compound  space group  case  method  remark  root-mean-square displacement of atoms from their ideal lattice positions [Å]  maximum principal strain of any cell against the equal-volume ideal crystal, uncertainty up to 2 percentage points [%]
Rh  #225  randomly distributed W_Rh substitutional defects, defect-to-lattice-site ratio 2.9:100  DFT-PBEsol  -  0.02  0.1
W  Im-3m  randomly placed Mo atoms on W sites, 25.0 per 100 lattice sites  DFT-PBEsol  -  0.00  0.1
CoSi<sub>2</sub>  #225  randomly distributed Ar_Co substitutional defects, 2.9 defects per 100 lattice sites, i.e. 9% of the Co sublattice  DFT-PBEsol  many defects may have changed form on relaxing  0.30  1.4